Computed values

PdAuAl4 (space group R-3m, no. 166); DFT (r2SCAN); magnetization M: 0.00 μB per atom
Ra2PbF6 (space group Fmm2, no. 42); DFT (r2SCAN); magnetization M: 0.00 μB per atom